1. Ta2Nb4Mo5W (space group Cm): DFT-r2SCAN mass per unit volume 11.60 g/cc, mean NN distance 2.762 Å, cell length a 5.626 Å, b lattice parameter 8.997 Å, c 8.371 Å, ∠(a, c) of the conventional cell 109.2 deg